Task: estimate the B2GP-PLYP-D3(BJ)//ωB97X-D3(BJ) result for gaseous HfOI2 (name: diiodooxohafnium) (remark: not checked against measurements; probably a little low, as the bonds to iodine come out too short).
Answer: EA_vert 2.08 eV and negative-ion vertical detachment energy 2.26 eV

Q: What does CCSD(T)//ωB97X-D3(BJ) give for gaseous ReCl (name: rhenium monochloride) (remark: not checked against measurements; includes a large, rough spin-orbit shift; a ground state's spin is unsure)?
A: The vertical ionization energy is 7.93 eV, the IP_ad is 7.92 eV, the EA_vert is 1.42 eV and the EA_ad is 1.72 eV.

Task: estimate the DFT (LDA) result for layered hexagonal AlN doped with 50 cat% Lu, held flat (no applied stress, one SQS realization with cell contents Al24Lu24N48) (remark: not checked against measurements).
Answer: a 3.554 Å and c-axis lattice constant 4.485 Å

Q: What does ωB97M-V/C-PCM//B3LYP-D4 give for OH⁻-mediated Si–N bond breaking in the Si(OH)3-NH2 cluster model of silicon nitride in water (no further explicit waters, etchant at 1 mol/L, associative path) (remark: this method missed its lab check; the change with temperature is unreliable; with so few waters the separated reactants lie too high, so the etchant seems too reactive; ωB97M-V's Si-N barriers are far below those from measured etch rates)?
A: The log10 of the reaction rate per bond in 1/s from the Eyring equation at 80 °C with 1 M etchant is -2.2.

Q: What does PBEsol ΔSCF on r2SCAN+rVV10 geometries give for a Hf atom (bonded to 4 N and C, and to 2 O of the surface) of intact adsorbed Hf(NEtMe)4 on hydroxylated monoclinic HfO2(-111), with 2.3 terminal OH and 2.3 bridging OH per nm² (coverage 0.76 per nm²) (remark: not checked against measurements; less sure for a transition metal in a compound)?
A: The Hf 4f7/2 XPS chemical shift vs. Hf bonded to 4 N in TEMAHf vapor is 0.70 eV.

Q: What does DFT-PBEsol give for randomly placed Cu atoms on Ru sites in RuAl (Pm-3m) (Ru-site fraction 12%, overall site fraction 6.1/100)?
A: The RMS atomic displacement from lattice sites is 0.06 Å and the largest principal strain against the perfect crystal at equal volume (in any cell, uncertain by up to 2 points) is 0.5 %.

Task: estimate the r2SCAN+rVV10 result for pseudomorphic Pt on bare θ-TaN(0001), ending in Ta.
Answer: ε∥ vs. own fcc (111) (+ tensile, − compressive) 5.6 %

Task: estimate the transition-state theory on rev-vdW-DF2//r2SCAN+rVV10 result for the etch step (*Ge)SiCl3 → *GeCl + SiCl2(g) (SiCl2 leaving; once the site has reacted with 2 HCl) on (100) surface of Si0.5Ge0.5 in the 2×1 reconstruction with one Cl at each end of every dimer (before its 2.03 and 2.43 Å bonds break, the reacting Si has bonded neighbors Cl at 2.03, 2.03, 2.04 Å and Ge at 2.43 Å, simulation cell area 1.22 nm²) (remark: r2SCAN+rVV10 missed its lab check on barriers; includes the strain of a crowded layer; one random arrangement of the alloy).
Answer: log10(k/s⁻¹) for barrier crossing at 25 °C -13.5, log10(k/s⁻¹) for barrier crossing at 250 °C -1.8 and log10(k/s⁻¹) for barrier crossing at 600 °C 4.4

Task: estimate the spin-polarized r2SCAN+rVV10 on geometries relaxed without spin result for the Pt(111)/w-Al0.67Sc0.33N(0001)/Pt(111) capacitor in short circuit (single-domain ordered-alloy slab with 6 cation planes, minority cations forming zigzag chains, fcc platinum strained to fit the slab, atomically abrupt interfaces) (remark: the same calculation in HSE06 missed its lab check; the film is so thin that its interfaces distort its middle).
Answer: EC − EF at the interface that the polarisation points away from 1.99 eV, electron barrier height for polarization directed toward the interface 2.19 eV, hole Schottky barrier height with polarization pointing away from the interface 1.37 eV and hole SBH at the interface on the head side of the polarization vector 1.16 eV

Q: What does transition-state theory on r2SCAN+rVV10 (no better than guessing on published processes) give for the initial uptake of tricarbonyl(cycloheptatriene)molybdenum after the inhibitor bis(dimethylamino)dimethylsilane (100 Pa; a layer with a one-molecule gap in each cell wherever it stays) on bare W(110) versus amorphous Si3N4 with 4.3 NH2 and 4.3 NH per nm² (precursor at 10 Pa) (remark: this method missed its lab check on sticking probabilities; first steps on ideal surfaces, not a film's selectivity; one patch of a glass that a learned potential made; the slab has a lower form; this approach missed its lab check on selectivity; uptake on W(110) may be too high)?
A: The log10 of the relative uptake rate on W(110) versus Si3N4 at 150 °C is 13.5, the log10 of the relative uptake rate on W(110) versus Si3N4 at 250 °C is 12.0 and the log10 of the relative uptake rate on W(110) versus Si3N4 at 350 °C is 11.0.

Task: estimate the ωB97M-V/C-PCM//B3LYP-D4 result for the reaction of HBr with Al(OH)2(H2O)–SbH2 (model compound for AlSb) that cleaves the Al–Sb linkage in aqueous solution (3 additional explicit water molecules, 1 M preassociated etchant, direct pathway without an adduct, not the lowest pathway found) (remark: this method missed its lab check; the metal has fewer neighbors than in many solids, so may react far more easily than its film; the metal may hold too few waters; ωB97M-V's barriers on metals are below measured ones).
Answer: free energy of activation ΔG_act (25 °C, max. rise from reactants or any prior minimum) 67.0 kJ mol⁻¹

Task: estimate the HSE06 on r2SCAN geometries result for a Zn atom (bonded to 4 O; 3.65 Å from the defect) at interstitial H (charge -1; as H on metal; nearest metals Zn at 1.6 Å, In at 2.1 Å, Ga at 2.7 Å, In at 2.8 Å and In at 3.3 Å) in amorphous In-Ga-Zn oxide (In:Ga:Zn = 2:2:1) (remark: such values missed their lab check; a learned potential made the glass; usually not the lowest form at this charge; includes a lasting rearrangement of the glass).
Answer: zinc-67 quadrupolar coupling C_Q -16.7 MHz

Q: What does transition-state theory on rev-vdW-DF2//r2SCAN+rVV10 (no better than guessing on published processes) give for the initial uptake of tricarbonyl(1,3-cyclohexadiene)ruthenium after the inhibitor pyridine (100 Pa; a full layer wherever it stays) on bare TiN(100) versus amorphous Si3N4 with 4.3 NH2 and 4.3 NH per nm² (precursor at 10 Pa) (remark: this method missed its lab check on sticking probabilities; first steps on ideal surfaces, not a film's selectivity; one patch of a glass that a learned potential made; the limits are for a further step that takes 1 s or no time; the slab has a lower form; this approach missed its lab check on selectivity; uptake on TiN(100) is rough)?
A: The lower-bound log₁₀ uptake-rate ratio, TiN(100)/Si3N4, at 150 °C is -17.0, the lower-bound log₁₀ uptake-rate ratio, TiN(100)/Si3N4, at 250 °C is -16.5, the lower-bound log₁₀ uptake-rate ratio, TiN(100)/Si3N4, at 350 °C is -16.2, the upper bound of the log10 uptake-rate ratio of TiN(100) to Si3N4 at 150 °C is -13.3, the upper bound of the log10 uptake-rate ratio of TiN(100) to Si3N4 at 250 °C is -11.1 and the upper bound of the log10 uptake-rate ratio of TiN(100) to Si3N4 at 350 °C is -9.7.

Task: estimate the DFT-r2SCAN result for polar orthorhombic (Pca21) ZrO2 with Be on 3.12% of the cation sites and compensating vacancies on 1.56% of the O sites (stress-free, one quasi-random Zr31BeO63 cell, single domain, axis 1 the long one and 3 along the polarization as counted from fluorite) (remark: not checked against measurements).
Answer: d33,f (clamped film, along c) -6.45 pm/V

Task: estimate the CCSD(T)//PBE0-D3(BJ) result for the gas-phase reaction P(NHMe)3 → PH(NHMe)2 + HN=CH2 (remark: not checked against measurements).
Answer: enthalpy of activation at 298 K (one step) 273.9 kJ mol⁻¹

Task: estimate the HISS result for interstitial O in amorphous In-Zn oxide (In:Zn = 1:3) (at a site where it rests at charge 0 as a peroxide ion, with O bonded to Zn at 1.94 Å, Zn at 2.08 Å, Zn at 2.15 Å, and O bonded to Zn at 1.99 Å, Zn at 2.14 Å, Zn at 2.29 Å, Fermi level at the conduction band minimum, against ½O2) (remark: a learned potential made the glass; not checked against measurements, and a related check on crystals missed; one site in one model; includes a lasting rearrangement of the glass).
Answer: formation energy of the defect in the -2 charge state -1.13 eV

Task: estimate the r2SCAN + transition-state theory result for two H trapped at one O vacancy in amorphous In–Ga–Zn–O with an In:Ga:Zn cation ratio of 1:3:2 (averaged across sites) (remark: a learned potential made the glass; not checked against measurements).
Answer: log10 of the jump rate in Hz at 100 °C, lowest-barrier H hop between metal neighbours, charge state 0 5.5, log10 of the jump rate in Hz at 250 °C, lowest-barrier H hop between metal neighbours, charge state 0 7.0 and log10 of the jump rate in Hz at 400 °C, lowest-barrier H hop between metal neighbours, charge state 0 8.5

Q: What does DFT-r2SCAN give for an In atom (neighbours O at 2.12, 2.14, 2.16, 2.17 and 2.32 Å; nearest metal Zn at 3.07 Å; 5.14 Å from the defect) at an O vacancy holding one H (charge 0; as H on metal; the missing O was bonded to 4 In; nearest metals In at 2.1 Å, In at 2.2 Å, In at 2.6 Å, In at 2.7 Å and Ga at 3.6 Å) in amorphous InGaZnO4 of low density (5.53 g/cm³) (remark: a learned potential made the glass; this form is never the stable one in HSE06)?
A: The s-projected atomic spin population (PAW sphere) is 0.000 electrons, the spin-up minus spin-down p occupancy of the atom's PAW sphere is 0.000 electrons and the atomic d spin population ρd within the PAW radius is 0.000 electrons.

Task: estimate the ωB97M-V//ωB97X-D3(BJ) result for gaseous SiCl3(dmp) (name: trichloro(3-dimethylaminopropyl)silane).
Answer: N 2p character of the orbital vacated on vertical ionization 64 %, H 1s character of the orbital vacated on vertical ionization 19 %, C 2p character of the orbital vacated on vertical ionization 7 %, N 2s character of the orbital vacated on vertical ionization 4 % and r_rms (ionized orbital, vertical ionization) 1.6 Å

Task: estimate the PBEsol ΔSCF on HSE06 geometries result for an O atom (bonded to 3 Al at 1.78 to 1.86 Å; 5.3 Å from the defect's centre; 3.4 Å into the amorphous Al2O3 from the interface at the Ga face (0001) of Al0.25Ga0.75N) at an O vacancy (charge 0; 4.8 Å into the amorphous Al2O3 from the interface at the Ga face (0001) of Al0.25Ga0.75N) in a stack of Al2O3 on Al0.25Ga0.75N(0001) (remark: atoms' shifts narrowly missed their lab check; one small model of the interface; the glass has partly ordered; atoms move off their sites).
Answer: ΔEB(O 1s) relative to the same atom in the defect-free system 0.16 eV, initial-state contribution to the O 1s core-level shift relative to the same atom without the defect 0.06 eV and final-state relaxation contribution to the O 1s BE shift vs. the same atom with no defect 0.10 eV

Q: What does DFT-r2SCAN give for a zinc atom occupying an yttrium lattice site in cubic Y2O3 (Ia-3) (24d site, 6-fold O coordination, mean distance 2.28 Å) (remark: the spin is unsure)?
A: The N_unpaired (q = +2) is 1, the N_unpaired (q = 0) is 1, the N_unpaired (q = -1) is 0.0, the N_unpaired (q = -3) is 0.0 and the m_loc(Zn), q = +2, PAW-sphere projection is 0.01 μB.

Q: What does r2SCAN+rVV10 give for tetragonal (P42/nmc) Hf0.5Zr0.5O2 with Gd on 6.25% of the cation sites and compensating vacancies on 1.56% of the O sites (clamped to the polar phase's (001) plane at -1% biaxial strain, in its own lowest orientation, one quasi-random Hf15Zr15Gd2O63 cell) (remark: the tetragonal cell is distorted, and is tetragonal only on average)?
A: The mean atomic charge of Gd from Bader analysis is 2.22 e, the mean atomic charge of Hf from Bader analysis is 2.72 e, the mean atomic charge of Zr from Bader analysis is 2.70 e and the mean atomic charge of O from Bader analysis is -1.36 e.

Q: What does r2SCAN-D4/SMD//B3LYP-D4 with no outer waters give for the formation of [Ti(C6H5O2)(OH)(H2O)4]²⁺ from [TiO(H2O)5]²⁺ and C6H6O2 in aqueous solution with release of H2O (ligand, in any protonation state: catecholate) (remark: not checked against measurements, and ωB97M-V/SMD's mean absolute error on binding constants is 8.1 log units)?
A: The log Keq at 25 °C is 0.6.

Task: estimate the ωB97M-V/SMD//B3LYP-D4 result for the first transition state in the aqueous cleavage of the Si-O bond of Si(OSiH3)2F-OSiH3 (a cluster model of SiO2) by water (helped by H3PO4) (3 further explicit waters, etchant at 1 mol/L, associative path; at this point: Si-O forms).
Answer: Wiberg index of the scissile Si–O bond to the leaving group 0.69, intrinsic atomic orbital partial charge on the central silicon atom 1.94 e, IAO charge q(O) of the leaving atom -0.99 e and Wiberg bond index (WBI) for the incipient Si–O bond 0.22